[r2SCAN meta-GGA] barium beryllium neptunium nitride (BaBeNpN₃) (P1̄): Vzz at the Ba nucleus = -15.6 ×10²¹ V/m², asymmetry parameter of the electric field gradient at Ba = 0.38, magnitude of e²qQ/h at the Ba site = 89.0 MHz, highest pure quadrupole resonance frequency of barium = 45.5 MHz, Vzz at the Be nucleus = 0.94 ×10²¹ V/m², asymmetry parameter of the electric field gradient at Be = 0.59
[r2SCAN meta-GGA] ordered Hf₀.₅Zr₂.₅Ru₂ (P4/mmm): intensity reflection coefficient at 450 nm = 50 %, intensity reflection coefficient at 550 nm = 53 %, intensity reflection coefficient at 633 nm = 55 %, intensity reflection coefficient at 650 nm = 54 %